Calculated properties

Within transition-state theory on optB88-vdW//r2SCAN+rVV10, the reaction Ru(tmm)(CO)3 → Ru(tmm)(CO)2* + CO* (Ru(tmm)(CO)3 = tricarbonyl(trimethylenemethane)ruthenium) at a full inhibitor layer of butanethiol (bound by BuSH → C4H9S* + ½ H2; 6.1 per nm²) on bare copper(111) (1.48 nm² supercell, gas pressure 10 Pa) (remark: not checked against measurements; a structure isn't fully relaxed; a surface atom is drawn up, over an unknown barrier; from a constrained structure, not a true saddle; the inhibitors move aside, over an unknown barrier; with estimated vibrations) is found to have an Arrhenius activation energy of the reaction from the adsorbed state at 250 °C of 3.76 eV, a log10[k(250 °C)/s⁻¹] for the adsorbed precursor state reacting of -23.2 and a log10 of the reactive sticking probability at 250 °C of -37.6.
Within transition-state theory on optB88-vdW//r2SCAN+rVV10, the reaction OH* + BuCCH → C6H9* + H2O (BuCCH = 1-hexyne) on amorphous Al2O3 surface bearing 7.2 OH groups per nm² (1.11 nm² supercell, gas pressure 10 Pa) (remark: r2SCAN+rVV10 missed its lab check on sticking probabilities; includes a surface proton's move; one patch of a glass that a learned potential made; the slab has a lower form) is found to have an Arrhenius activation energy of the reaction from the adsorbed state at 250 °C of 1.22 eV and a log10[k(250 °C)/s⁻¹] for the adsorbed precursor state reacting of -0.6.
The reaction [C2H2N3]* + HfCl4 → Cl* + [C2H2N3]HfCl3 at a full inhibitor layer of 1,2,4-triazole (bound by triazole + OH* → C2H2N3* + H2O; 3.4 per nm²) on amorphous SiO2 surface bearing 4.1 OH groups per nm² (1.45 nm² supercell, gas pressure 10 Pa) was studied in transition-state theory on rev-vdW-DF2//r2SCAN+rVV10 (remark: not checked against measurements; an unconfirmed saddle; one patch of a glass that a learned potential made; the slab has a lower form; with estimated vibrations), where its Arrhenius activation energy of the reaction from the adsorbed state at 250 °C equals 1.81 eV, its log10[k(250 °C)/s⁻¹] for the adsorbed precursor state reacting equals -4.3, its log10(k_rev/s⁻¹) at 250 °C equals 3.3 and its log10 of the reactive sticking probability at 250 °C equals -9.3.
Within transition-state theory on HSE06-D3(BJ)//r2SCAN+rVV10, the reaction [C5H9O2]* + Mo(CO)6 → [C5H9O2]Mo(CO)5* + CO at a full inhibitor layer of pivalic acid (bound by tBuCOOH + NH2* → C5H9O2* + NH3; 3.4 per nm²), less one molecule per cell, on amorphous Si3N4 with 4.3 NH2 and 4.3 NH per nm² (1.16 nm² cell, gas at 10 Pa) (remark: not checked against measurements; its edge-sharing tetrahedra may be unusually reactive; one patch of a glass that a learned potential made; the slab has a lower form; with estimated vibrations) is found to have an Arrhenius activation energy of the reaction from the adsorbed state at 250 °C of 1.41 eV, a log10[k(250 °C)/s⁻¹] for the adsorbed precursor state reacting of -1.0, a log10(k_rev/s⁻¹) at 250 °C of 8.4 and a log10 of the reactive sticking probability at 250 °C of -12.2.
The reaction EtOH → OEt* + H* (by O-H scission; EtOH = ethanol) on bare Mo(110) (1.12 nm² cell, gas at 10 Pa) was studied in transition-state theory on optB88-vdW//r2SCAN+rVV10 (remark: r2SCAN+rVV10 missed its lab check on sticking probabilities), where its Arrhenius activation energy of the reaction from the adsorbed state at 250 °C equals 0.11 eV, its log10[k(250 °C)/s⁻¹] for the adsorbed precursor state reacting equals 12.0, its log10(k_rev/s⁻¹) at 250 °C equals -3.9 and its log10 of the reactive sticking probability at 250 °C equals 0.0.
The reaction Hf(NMe2)4 → C8H23HfN4* + H* (by C-H scission; Hf(NMe2)4 = tetrakis(dimethylamido)hafnium) at a full inhibitor layer of C6H6 (bound by C6H6 → C6H6*; 2.5 per nm²), less one molecule per cell, on bare ruthenium(0001) (1.57 nm² supercell, gas pressure 10 Pa) was studied in transition-state theory on optB88-vdW//r2SCAN+rVV10 (remark: not checked against measurements; an unconfirmed saddle; the inhibitors move aside, over an unknown barrier; with estimated vibrations), where its Arrhenius activation energy of the reaction from the adsorbed state at 250 °C equals 0.69 eV, its log10[k(250 °C)/s⁻¹] for the adsorbed precursor state reacting equals 6.5 and its log10 of the reactive sticking probability at 250 °C equals -7.0.
The reaction Hf(NMe2)4 → C8H23HfN4* + H* (by C-H scission; Hf(NMe2)4 = tetrakis(dimethylamido)hafnium) at a full inhibitor layer of 2,2,6,6-tetramethyl-3,5-heptanedione (enol) (bound by Hthd → C11H19O2* + ½ H2; 1.3 per nm²), less one molecule per cell, on bare W(110) (1.48 nm² cell, gas at 10 Pa) was studied in transition-state theory on optB88-vdW//r2SCAN+rVV10 (remark: not checked against measurements; with estimated vibrations), where its Arrhenius activation energy of the reaction from the adsorbed state at 250 °C equals 0.43 eV, its log10[k(250 °C)/s⁻¹] for the adsorbed precursor state reacting equals 9.0, its log10(k_rev/s⁻¹) at 250 °C equals 3.7 and its log10 of the reactive sticking probability at 250 °C equals 0.0.
Within transition-state theory on rev-vdW-DF2//r2SCAN+rVV10, the reaction Ge2H6 → GeH2(GeH3)* + H* on bare (100)-oriented Si surface reconstructed into a p(2×2) pattern of tilted dimers (1.18 nm² supercell, gas pressure 10 Pa) (remark: this method missed its lab check on sticking probabilities; a lower path may exist; with estimated vibrations) is found to have an Arrhenius activation energy of the reaction from the adsorbed state at 250 °C of 0.27 eV, a log10[k(250 °C)/s⁻¹] for the adsorbed precursor state reacting of 11.4, a log10(k_rev/s⁻¹) at 250 °C of -4.6 and a log10 of the reactive sticking probability at 250 °C of 0.0.
Within transition-state theory on optB88-vdW//r2SCAN+rVV10, the reaction Ru(dmbd)(CO)3 → Ru(dmbd)(CO)2* + CO* (Ru(dmbd)(CO)3 = tricarbonyl(2,3-dimethylbutadiene)ruthenium) at a full inhibitor layer of aniline (bound by aniline → C6H6N* + ½ H2; 4.5 per nm²) on bare TiN(100) (1.78 nm² cell, gas at 10 Pa) (remark: not checked against measurements; from a constrained structure, not a true saddle; its electronic state is in doubt; the inhibitors move aside, over an unknown barrier; with estimated vibrations) is found to have an Arrhenius activation energy of the reaction from the adsorbed state at 250 °C of 3.93 eV, a log10[k(250 °C)/s⁻¹] for the adsorbed precursor state reacting of -26.0 and a log10 of the reactive sticking probability at 250 °C of -40.0.
Within transition-state theory on rev-vdW-DF2//r2SCAN+rVV10, the reaction C4H12NOSi* + H2O → C4H13NOSi + OH* at a full inhibitor layer of bis(dimethylamino)dimethylsilane (bound by SiMe2(NMe2)2 + H* → SiC4H12N* + C2H7N; 1.7 per nm²) on amorphous HfO2 surface bearing 6.7 OH groups per nm² (1.19 nm² supercell, gas pressure 10 Pa) (remark: r2SCAN+rVV10 missed its lab check on layers' densities and losses; one patch of a glass that a learned potential made) is found to have an Arrhenius activation energy of the reaction from the adsorbed state at 250 °C of 0.49 eV, a log10[k(250 °C)/s⁻¹] for the adsorbed precursor state reacting of 7.1, an Arrhenius activation energy for desorption of the gaseous product at 250 °C of 0.84 eV, a log10(k_des/s⁻¹) of the gaseous product at 250 °C of 11.1 and a log10 of the reactive sticking probability at 250 °C of -6.2.